formula & case & functional & remark & relative weight of the specified vibration in the band [%] \\
\hline
hydrogen-terminated silicon (100)-(2×1) with one hydrogen atom at each end of every dimer & band of the rock of CH3 bonded to Si (mixed with the antisymmetric Si-C stretch of CH3 bonded to Si; the 2nd highest in wavenumber of 3 such; 2 modes per cell) at the reacting site after the step Si-H* + SiMe3(NMe2) → Si-SiMe3* + HNMe2, cell area 1.2 nm² & r2SCAN+rVV10 & the product may have lower forms & 61 \\
α-cristobalite SiO2(101) with 4.9 single silanols per nm² & band of the bend of CH bonded to two C and Ru (mixed with the C-C stretch of CH bonded to two C and Ru; the 3rd highest in wavenumber of 5 such; 2 modes per cell) at the reacting site after the step O-H* + Ru(EtCp)(dmpd) → O-Ru(EtCp)* + Hdmpd (dmpd = 2,4-dimethylpentadienyl), 1.6 nm² cell & r2SCAN+rVV10 & the product may have lower forms & 42 \\